Calculated properties

wurtzite-phase CdS (P6_3mc) with an In concentration of 5.5×10²⁰ cm⁻³ (2.78% of the Cd sites), periodically repeated neutral impurity, at the pure host's r2SCAN+rVV10 lattice constants, SOC not included
functional: DFT (r2SCAN)
remark: the same calculation in HSE06 missed its lab check
rise of the absorption edge (undoped host with as many electrons in rigid bands): 1.090 eV
optical effective mass (undoped host with as many electrons in rigid bands): 0.375 m_e
unscreened plasma energy (undoped host with as many electrons in rigid bands): 1.43 eV